GGA-PBEsol run on Sn₂AsSe [P4/mmm, no. 123] finished: logarithmic mean energy of the phonons that couple = 11.0 meV, London penetration depth without defects = 51 nm, coherence length without defects = 50 nm, spread of the superconducting gap over the Fermi surface = 26 %, product of λ and the phonons' mean square energy = 157 meV²
GGA-PBEsol run on LaAcPt₂Si₂ [P6̄m2, no. 187] finished: logarithmic mean energy of the phonons that couple = 10.6 meV, London penetration depth without defects = 68 nm, coherence length without defects = 39 nm, spread of the superconducting gap over the Fermi surface = 44 %, product of λ and the phonons' mean square energy = 223 meV²